Q: What does PBE give for the (11-20) face of SrSi2 (space group No. 164) (slab thickness = 5.9 Å) (remark: doubtful)?
A: The electronic density of states near the Fermi level (within about 0.2 eV) is 0.513 states/eV per atom.

Q: What does WC give for the (110) face of Fe3Al (space group No. 225) (slab thickness = 8.1 Å)?
A: The electronic density of states near the Fermi level (within about 0.2 eV) is 0.999 states/eV per atom, the spin polarisation in the vicinity of the Fermi level is -45.81 % and the maximum local spin moment is 2.494 μ_B.

Task: estimate the PBE result for the (10-10) surface of Hf3CN2 (space group P-3m1) (5.6 Å film).
Answer: electronic density of states near the Fermi level (within about 0.2 eV) 0.497 states/eV per atom

Q: What does PBE give for the (111) face of Ag3Pd (space group No. 221) (slab thickness = 4.7 Å) (remark: doubtful)?
A: The electronic density of states near the Fermi level (within about 0.2 eV) is 0.413 states/eV per atom.

Task: estimate the PBEsol result for the (110) surface of FeAl (space group Pm-3m) (4.0 Å film) (remark: doubtful).
Answer: electronic density of states near the Fermi level (within about 0.2 eV) 0.932 states/eV per atom

Task: estimate the WC result for Co2ZrSi2 (space group No. 139).
Answer: electronic density of states near the Fermi level (within about 0.2 eV) 0.514 states/eV per atom

Q: What does r2SCAN give for the (110) surface of ZrOs (space group Pm-3m) (13.9 Å film)?
A: The electronic density of states near the Fermi level (within about 0.2 eV) is 0.539 states/eV per atom.

Q: What does LDA give for the (100) face of TaNiAl2 (space group No. 119) (slab thickness = 3.7 Å) (remark: doubtful)?
A: The electronic density of states near the Fermi level (within about 0.2 eV) is 0.559 states/eV per atom.

Q: What does PBE give for WMo2 (space group No. 69)?
A: The electronic density of states near the Fermi level (within about 0.2 eV) is 0.566 states/eV per atom and the mean Fermi velocity ⟨v_F⟩ is 7.401 10⁵ m/s.

Task: estimate the PBEsol result for the (001) surface of MoCrSi2 (space group P21) (4.7 Å film) (remark: doubtful).
Answer: electronic density of states near the Fermi level (within about 0.2 eV) 0.846 states/eV per atom

Task: estimate the PBEsol result for the (110) face of Co (space group No. 225) (slab thickness = 6.1 Å).
Answer: electronic density of states near the Fermi level (within about 0.2 eV) 1.198 states/eV per atom, spin polarisation in the vicinity of the Fermi level -74.26 % and maximum local spin moment 1.815 μ_B

Q: What does LDA (VWN) give for ZrTiN2 (space group No. 59)?
A: The electronic density of states near the Fermi level (within about 0.2 eV) is 0.376 states/eV per atom.

Task: estimate the PBEsol result for TaP4 (space group No. 123).
Answer: electronic density of states near the Fermi level (within about 0.2 eV) 0.397 states/eV per atom

Task: estimate the PBE result for Mo3MnAl2 (space group No. 99).
Answer: electronic density of states near the Fermi level (within about 0.2 eV) 0.653 states/eV per atom

Task: estimate the PBEsol result for MnFeNi2 (space group No. 123).
Answer: electronic density of states near the Fermi level (within about 0.2 eV) 0.760 states/eV per atom, mean Fermi velocity ⟨v_F⟩ 3.666 10⁵ m/s, spin polarisation in the vicinity of the Fermi level -43.00 % and maximum local spin moment 3.337 μ_B

Q: What does PBEsol+D3 give for the (11-20) face of GeSi3C3Sn (space group No. 156) (slab thickness = 5.1 Å)?
A: The electronic density of states near the Fermi level (within about 0.2 eV) is 0.420 states/eV per atom.

Q: What does WC give for the (111) face of L12 Ni3Fe (space group No. 221) (slab thickness = 6.1 Å)?
A: The electronic density of states near the Fermi level (within about 0.2 eV) is 0.954 states/eV per atom, the spin polarisation in the vicinity of the Fermi level is -66.28 % and the maximum local spin moment is 2.976 μ_B.

Task: estimate the PBE result for the (100) face of Pt2Mo-type VNi2 (slab thickness = 5.1 Å).
Answer: electronic density of states near the Fermi level (within about 0.2 eV) 1.599 states/eV per atom

Q: What does PBEsol give for TiTaSi2 (space group No. 71)?
A: The electronic density of states near the Fermi level (within about 0.2 eV) is 0.482 states/eV per atom and the mean Fermi velocity ⟨v_F⟩ is 5.463 10⁵ m/s.

Q: What does PBE give for the (010) face of TiPdSi2 (space group No. 11) (slab thickness = 5.3 Å)?
A: The electronic density of states near the Fermi level (within about 0.2 eV) is 0.735 states/eV per atom.

Task: estimate the PBEsol result for a (001) surface slab of NiFe (~9 Å slab cut parallel to {10-10} of the hexagonal parent structure, with Mn occupying the outermost Fe sites).
Answer: electronic density of states near the Fermi level (within about 0.2 eV) 1.001 states/eV per atom, spin polarisation in the vicinity of the Fermi level -39.80 % and maximum local spin moment 3.291 μ_B

Task: estimate the LDA result for a nanosheet of ZnSiCS (space group No. 160) (2 layers thick).
Answer: electronic density of states near the Fermi level (within about 0.2 eV) 0.234 states/eV per atom

Task: estimate the PBEsol result for the (100) face of LaPd2Sb2 (space group No. 129) (slab thickness = 9.3 Å) (remark: doubtful).
Answer: electronic density of states near the Fermi level (within about 0.2 eV) 0.494 states/eV per atom

Q: What does PBEsol give for the (10-10) face of In (space group No. 194) (slab thickness = 5.8 Å)?
A: The electronic density of states near the Fermi level (within about 0.2 eV) is 0.515 states/eV per atom.